First-principles data

gaseous RuCpCl(CO)2⁻, doublet, anion of: dicarbonylchloro(cyclopentadienyl)ruthenium by ωB97X-D3(BJ) → Cl-Ru-Cp angle 109 degrees